Calculated properties

Calculations on a neutral tellurium monovacancy (V_{Te}) in ZrTe2 (zirconium ditelluride) (P-3m1) (27-atom host supercell, Zr-rich regime) with PET-OMAD-S (machine-learned potential) (remark: doubtful: it includes the strain energy of another functional's geometry) yield a formation energy E_f of 1.03 eV.

Calculations on a neutral oxygen monovacancy (V_{O}) (3-fold site) in Li1 Na1 Nb2 O6 (R3) (40-site supercell, all Δμ = 0 relative to the elemental phases) with r2SCAN+D3(BJ) yield a formation energy E_f of 6.40 eV.

Calculations on a neutral tungsten-on-selenium antisite defect (W_{Se}) (site 4 of 4) in Mo2 Nb1 Se8 W1 (P-6m2) (36-site supercell, all Δμ = 0 relative to the elemental phases) with optB88-vdW (remark: doubtful: it includes the strain energy of another functional's geometry) yield a formation energy E_f of 5.16 eV.

Calculations on a neutral yttrium monovacancy (V_{Y}) in Ge2 Ni2 Y1 (I4/mmm) (25-site supercell, all Δμ = 0 relative to the elemental phases) with DFT (r2SCAN) (remark: doubtful: it includes the strain energy of another functional's geometry) yield a formation energy E_f of 4.57 eV.

With MACE-MPA-0+D3(BJ) (machine-learned potential), we obtain for a neutral silver monovacancy (V_{Ag}) in Ag1 Br4 Sb1 (P2/m) (24-site supercell, all Δμ = 0 relative to the elemental phases) a formation energy E_f of 0.27 eV.

Calculations on a neutral tellurium-on-sulfur antisite defect (Te_{S}) in Ga2 S1 Te1 (P-6m2) (biaxially strained by +1.5% in the (0001) plane (ordered-cell indices), supercell of 32 atoms, chemical potentials of the pure elements) with PET-OMat-S+D3(BJ) (machine-learned potential) yield a formation energy E_f of 0.49 eV.

With SevenNet-0 (machine-learned potential), we obtain for the neutral nitrogen interstitial (N_{i}) in shandite-type Ni3In2S2 (28-site supercell, all Δμ = 0 relative to the elemental phases) a formation energy E_f of 2.10 eV.

With PBE+D3(BJ), we obtain for a neutral tantalum monovacancy (V_{Ta}) (8-fold site) in Se1 Ta2 (P4/nmm) (24-atom host supercell, Ta-rich regime) a formation energy E_f of 1.24 eV.